Computed values

r2SCAN run on Mn₃TiN₃ [#123] finished: V/N = 10 Å3/atom
HSE06 run on CaRu₂O₅ [#62] finished: theoretical Eg^dir = 1.71 eV, crystal density = 6.25 g/cm³
r²SCAN+U run on KCu3Mg2Ru2O12 [Pn-3] finished: V/N = 10 Å3/atom
r²SCAN+rVV10 run on Ta2SbO7 [Cc] finished: crystal density = 8.08 g/cm³, energy above the convex hull of competing phases = 18 meV/atom
r²SCAN+rVV10 run on SnCF₈ [#111] finished: theoretical band gap = 3.2 eV
r²SCAN+rVV10 run on Ca₂ZrS₄ [#62] finished: crystal density = 3.18 g/cm³, energy above the convex hull of competing phases = 39 meV/atom, cohesive energy = 5.40 eV/atom
r2SCAN run on La2Co3Ru [R-3m], no spin finished: crystal density = 9.33 g/cm³, cohesive energy = 4.60 eV/atom, DOS(EF) = 1.202 per eV per atom
r²SCAN+DMFT at 600 K with a fixed double counting run on Mn₂NbSi [#225], double counting: fixed, bands: r2scan, kelvin: 600 finished: magnetic-ion contribution to the states at the poorer edge of the DMFT gap (0 if there is no gap or a wide band sets it) = 0.00 %
r2SCAN run on RbNaCoMnSe₃ [#2] finished: crystal density = 4.06 g/cm³, cohesive energy = 3.43 eV/atom
r²SCAN with independent particles and HSE06's gap, at long wavelengths run on Cs₂Se₂O₇ [#1], gap: HSE06, wavelength: 589, thickness: 500 finished: index of refraction n(λ → ∞) at the independent-particle level = 1.61, static birefringence Δn (IPA) = 0.018
PBEsol+DMFT at 600 K with a fixed double counting run on CoNiCu [#164], double counting: fixed, bands: pbesol, kelvin: 600 finished: magnetic-ion contribution to the states at the poorer edge of the DMFT gap (0 if there is no gap or a wide band sets it) = 0.00 %
r2SCAN run on Zn3TeO6 [C2] finished: total magnetic moment per atom = 0.0 Bohr magnetons per atom